Task: estimate the rev-vdW-DF2 result for the band of the bend of OH bonded to Si (mixed with the Si-O stretch of OH bonded to Si; motion of the slab's own bonds; 2 modes per cell) at the reacting site before the step O-H* + Mo(NtBu)2(NMe2)2 → O-Mo(NtBu)2(NMe2)* + HNMe2 on (101) surface of α-cristobalite SiO2 with 4.9 Q³ silanols/nm² (cell area 1.6 nm²) (remark: not checked against measurements).
Answer: absolute IR intensity A per cell (E-field perpendicular to the surface) 15 km/mol

Task: estimate the LDA result for polar orthorhombic (Pca21) Hf0.5Zr0.5O2 with Zn on 3.12% of the cation sites and compensating vacancies on 1.56% of the O sites (clamped to the polar phase's (111) plane at -2% biaxial strain, in its own lowest orientation, one quasi-random Zr16Hf15ZnO63 cell) (remark: not checked against measurements).
Answer: shortest edge length of the pseudo-cubic unit cell 4.968 Å, second-longest pseudocubic lattice parameter 4.994 Å and largest pseudocubic lattice parameter 5.149 Å

Task: estimate the HSE06//r2SCAN+rVV10 result for the reaction HCl(g) → HCl(surface, split or whole) on hydroxylated m-ZrO2(001) (7.5 bridging OH/nm²) after adsorption of 3.7 HCl/nm² (1.07 nm² surface cell) (remark: not checked against measurements).
Answer: cumulative average reaction energy up to this coverage, starting from zero -1.18 eV and mean reaction energy between 1.9 nm⁻² and this coverage -1.08 eV

Q: What does DD-r2SCAN give for W on In's site next to Zn on Ga's site in InGaZnO4 in P2/m (with its cations ordered, on the In site with 6 O neighbours at a mean 2.19 Å, net spin 1 μB at charge +1 and 2 μB at charge 0, in a metastable form at charge +1) (remark: such barriers missed their lab check, and real ones can be far lower)?
A: The classical barrier to electron trapping by the defect in charge state +1, from configuration-coordinate curves is 0.02 eV, the Marcus-theory energy barrier to electron capture, initial charge +1 is 0.02 eV and the Marcus-theory energy barrier to hole capture, initial charge 0 is 1.39 eV.

Task: estimate the r2SCAN result for the P-4m2 phase of Si3Ge with carbon substituted for 1.04% of its silicon atoms (3.8×10²⁰ dopants per cm³) (ordered alloy, supercell with periodic neutral dopants, site neighbouring 4 Si, lattice constants from r2SCAN for the undoped host, -42m site, no spin-orbit) (remark: not checked against measurements; another form is close in energy, and other methods may prefer it).
Answer: no. of free carriers per dopant (host conduction or valence band) 0.00

Q: What does HSE06//r2SCAN+rVV10 give for the removal of one surface atom as MgF2(g) on fluorinated MgO(111), 13.1/nm² bridging F, 8.7/nm² adsorbed HF (0.92 nm² surface cell) (remark: not checked against measurements; a rebuilt layer, which a real surface needn't reach; an upper bound)?
A: The ΔE_removal at the most favorable site found, with any ligands drawn from the surface is 4.57 eV.

Q: What does r2SCAN on HSE06 geometries give for Ir on the Ti site (IrTi) in antiferrodistortive strontium titanate (charge +2, spin 3/2, about C1 symmetry, nucleus: O with 2 Ti at 1.91 to 2.01 Å and 2 Sr at 2.70 to 2.72 Å, 4.31 Å from the atom with the most spin, mean of 6 alike) (remark: some of the distortion may be the host's own; in a test radical the isotropic part was over 25% off the all-electron value)?
A: The isotropic hyperfine parameter a for ¹⁷O is -0.53 MHz and the axial component of the ¹⁷O hyperfine tensor, (A∥ − A_iso)/2 is -0.61 MHz.

Q: What does r2SCAN give for an O atom (bonded to 3 Ga at 1.84 to 1.94 Å) (the 2nd highest in coupling of 3 such) in Ga2O3 with an amorphous structure (quenched sample no. 5, free of defects) (remark: such values missed their lab check; a learned potential made the glass)?
A: The ¹⁷O quadrupolar coupling constant C_Q is 4.19 MHz and the asymmetry ηQ of the quadrupole coupling tensor is 0.63.

Task: estimate the B2GP-PLYP-D3(BJ)//ωB97X-D3(BJ) result for the gas-phase dissociative ionization e⁻ + SeH(NHtBu) → Se(NHtBu)⁺ + H + 2 e⁻ (remark: not checked against measurements).
Answer: thermochemical threshold at 0 K 10.28 eV

Q: What does r2SCAN+rVV10 with HSE06 band edges give for Co in an interstitial position (Co_i) in Ge4 S1 Se3 in P-1 (chemically ordered alloy) (remark: a lower state may be missing; a charge may not be stable)?
A: The zero-phonon line for hole capture in charge state 0 is 0.74 eV, the Franck–Condon relaxation energy on hole trapping by the 0 charge state is 0.42 eV and the classical hole capture barrier (q = 0) is 0.06 eV.

Task: estimate the r2SCAN result for a Ga dangling bond (backed by two Sb and one O) near the interface of Al2O3 on Ga-terminated GaSb(001) (0.2 Å into the GaSb from interface 1, the upper cation-terminated (001) face of GaSb against Al2O3, total charge 0, reaction: Ga• + HF → Ga-F + H) (remark: one path at one site in one model; the released atom ends up bonded, not free; an end point may not be fully relaxed; a higher saddle may be missing; more than one step, with one saddle converged; the path dips below its end; the products have a lower arrangement; not checked against measurements).
Answer: barrier height for the reverse reaction 0.98 eV

Task: estimate the DD-PBE0 on HSE06 geometries result for Cu in an interstitial position (Cu_i) in diamond cubic silicon (charge 0, spin 1/2, about Td symmetry, nucleus: Si with 4 Si at 2.36 Å, 7.09 Å from the atom with the most spin, mean of 12 alike) (remark: probably depends on the cell's size; the isotropic part lacks core polarization).
Answer: ²⁹Si Fermi contact term -2.09 MHz and ²⁹Si anisotropic HFCC A_aniso (A∥ = A_iso + 2A_aniso) -0.20 MHz

Task: estimate the ωB97M-V//ωB97X-D3(BJ) result for gaseous GaCp3 (name: tris(cyclopentadienyl)gallium).
Answer: carbon 2p content of the orbital vacated by vertical electron removal 98 % and r.m.s. radius of the orbital that loses an electron on vertical ionisation 2.1 Å

Task: estimate the rev-vdW-DF2 result for Ru(CH3C(O)CHC(CH2)O)(acac)(CO)2 adsorbed on Al/Ru-terminated RuAl(110) (acac: acetylacetonate).
Answer: sum of net atomic Bader charges over the adsorbate -3.31 e, change in work function due to adsorption of one adsorbate per 1.77 nm² -0.59 eV and maximum harmonic vibrational wavenumber of the adsorbate 3092 cm⁻¹

Task: estimate the LAK on r2SCAN geometries result for an O atom (bonded to 2 In and 1 Ga; 3.52 Å from the defect) at two interstitial H from a split H2 (charge 0; as one H on metal and a hydroxyl; the metals nearest to either H are Zn at 1.7 Å, Zn at 2.0 Å, In at 2.5 Å, In at 2.6 Å and In at 2.6 Å) in amorphous In-Ga-Zn oxide (In:Ga:Zn = 5:1:3) (remark: such values missed their lab check; a learned potential made the glass).
Answer: ¹⁷O quadrupolar coupling constant C_Q 3.92 MHz

Task: estimate the PBE0-D3(BJ)/SMD//B3LYP-D4 result for the aqueous oxidation of the Ge-Ge bond of Ge(OGeH3)2(GeH3)-GeH3 (a cluster model of germanium under its native oxide) by H2O2 (with 3 extra water molecules treated explicitly, 1 mol L⁻¹ etchant, oxidation via a multistep mechanism) (remark: this method missed its lab check; in ωB97M-V/SMD it lies below a neighboring minimum, so is no barrier from that side).
Answer: ΔG_TS1 vs. isolated reactants (Ge–O bond making plus 2 H transfers, T = 25 °C) 78.8 kJ/mol

Q: What does PW6B95-D3(BJ)//ωB97X-D3(BJ) give for the post-reactive complex for GeCl2(CH3)2 + Al(CH3)3 → GeCl(CH3)3 + Al(CH3)2Cl (ligand exchange, gas phase) (S = 0) (remark: not checked against measurements)?
A: The enthalpy change from the free reactants at 298 K is -141.1 kJ/mol.

Task: estimate the rev-vdW-DF2 result for the band of the Ge-O stretch of O bonded to Ge and Mo (one mode per cell) at the reacting site after the step MoO2Cl2 → MoO2Cl* + Cl* on bare Ge(100), with buckled dimers (p(2×2)) (1.3 nm² cell) (remark: not checked against measurements; the product may have lower forms).
Answer: absolute IR intensity A per cell (E-field perpendicular to the surface) 4.4 km/mol

Q: What does HSE06 on r2SCAN geometries give for a Zn atom (bonded to 5 O; 3.27 Å from the defect) at an O vacancy with one H 3.1 Å away (charge -1; as H on metal; the missing O was bonded to 2 Ga and 1 Zn; the metals nearest to the vacant site are In at 1.8 Å, Zn at 2.1 Å, Ga at 2.7 Å, In at 3.0 Å and Ga at 3.1 Å) in a-InGaZnO (In:Ga:Zn = 1:1:2) (remark: such values missed their lab check; a learned potential made the glass; it may ionize in a larger cell; metals trap two of the electrons, and in HSE06 such forms are almost never as stable as charge +1)?
A: The nuclear quadrupole coupling constant C_Q of ⁶⁷Zn is -23.6 MHz.

Task: estimate the RPBE//rev-vdW-DF2 result for the reaction Cu(P(CH3)3)(acac)(g) + [AlCl3]2(g) + 2 H2(g) → CuAl(s) + Al(acac)Cl2(g) + P(CH3)3(g) + 4 HCl(g) (acac: acetylacetonate) (remark: this method missed its lab check, putting depositions too far uphill).
Answer: ΔE_rxn (electronic) 2.12 eV, free energy of reaction, ΔGr, at 200 °C and a partial pressure of 1 bar for each gas 0.76 eV, free energy of reaction, ΔGr, at 300 °C and a partial pressure of 1 bar for each gas 0.49 eV and free energy of reaction, ΔGr, at 400 °C and a partial pressure of 1 bar for each gas 0.22 eV

Q: What does r2SCAN give for Si on Al's site next to a vacancy of As in zinc-blende AlAs in F-43m (in its lowest form at each charge) (remark: not checked against measurements)?
A: The algebraically smallest eigenvalue of Pij, the elastic dipole tensor, in the -1 charge state with EF at the valence-band edge (positive if the crystal expands) is -24.3 eV, the middle eigenvalue of the elastic dipole tensor, charge state -1, EF at the valence band maximum (positive for lattice expansion) is -10.5 eV and the highest elastic dipole principal value for the defect with charge -1, Fermi level at the top of the valence band (expansion positive) is -3.3 eV.

Q: What does binary-encounter-Bethe (BEB) theory on G0W0 levels//ωB97X-D3(BJ) give for gaseous NMe (name: methylnitrogen) (remark: not checked against measurements)?
A: The electron-impact TICS at 12 eV is 0.0564 Å², the electron-impact TICS at 15 eV is 0.396 Å², the electron-impact TICS at 20 eV is 1.36 Å², the electron-impact TICS at 30 eV is 2.97 Å², the electron-impact TICS at 50 eV is 4.41 Å² and the electron-impact TICS at 70 eV is 4.78 Å².

Q: What does r2SCAN give for a Ga atom (with a share of the trapped electrons; neighbours O at 1.84, 1.86 and 1.89 Å; nearest metal Ga at 2.83 Å; 1.71 Å from the defect) at an O vacancy (charge 0; the missing O was bonded to 2 Ga and 1 Zn; nearest metals Zn at 1.6 Å, Ga at 1.7 Å, Ga at 1.7 Å, Ga at 3.2 Å and Ga at 3.7 Å) in amorphous Ga-Zn oxide (Ga:Zn = 5:1) (remark: a learned potential made the glass)?
A: The s-electron gain inside the atomic sphere vs. the same atom with no defect is 0.04.

Task: estimate the r2SCAN + transition-state theory with a kT/h prefactor result for a threefold-coordinated Si atom with one dangling bond and three C neighbours, near the interface between SiO2 and 4H-SiC(11-20) (0.8 Å into the 4H-SiC from interface 1, total charge 0, reaction: Si-H + H2O → Si-OH + H2) (remark: one path at one site in one model; more than one step, with one saddle converged; the reactants have a lower arrangement; not checked against measurements).
Answer: lg(kf/s⁻¹), ZPE-corrected, at 125 °C -5.5 and lg(kf/s⁻¹), ZPE-corrected, at 400 °C 2.2